DFT results

crystal & space group & case & theory & remark & calculated minimum direct band gap [eV] & lab value \\
\hline
tetragonal scheelite BiVO4 & I41/a & +2% uniaxial strain along [001] & GW (G0W0@r²SCAN) & - & 3.573 & - \\
NaBO2 & Cmc21 & +3% uniaxial strain along [010], other dimensions held & LDA & doubtful: it relaxed to a cell whose proportions differ from the given one's by over 8% & 4.396 & - \\
YInW2O8 & P-3m1 & - & MGGAC & - & 4.419 & - \\
WMoO6 & R3m & at 8 GPa & HSE06 & doubtful: two programs disagree under PBEsol & 3.286 & - \\
RbKZn2P2 & P-3m1 & - & r²SCANh+SOC & - & 1.668 & - \\
Cd4Zn2SeS3Te2 & C2 & -1.5% biaxial strain in the (001) plane & HLE17 & - & 1.436 & - \\
Ga5PAsSb3 & Imm2 & - & HSE06 & - & 0.905 & - \\
kesterite Ag2ZnSiSe4 & - & - & HSE06 & - & 1.974 & - \\
In2ZrF6 & P-3m1 & -3.6% biaxial strain in the (0001) plane, other dimensions held & r²SCANh & - & 4.450 & - \\
C4N6 & Cmce & - & HSE06+D3(BJ) & - & 3.067 & - \\
CaLa2ZrO6 & R3 & - & r2SCAN & - & 4.999 & - \\
CsNaSe & P-6m2 & - & DD-PBE0 & - & 3.175 & - \\
BeCd2O3 & Imm2 & - & PBE0 & - & 2.589 & - \\
Mg2Si & Fm-3m & - & B3LYP & - & 2.982 & smallest direct gap = 2.17 eV \\
BeHF & I212121 & -3% biaxial strain in the (100) plane, other dimensions held & HSE06 & - & 8.156 & - \\
Au2InAlS2Se2 & C2 & - & PBEsol & - & 1.598 & - \\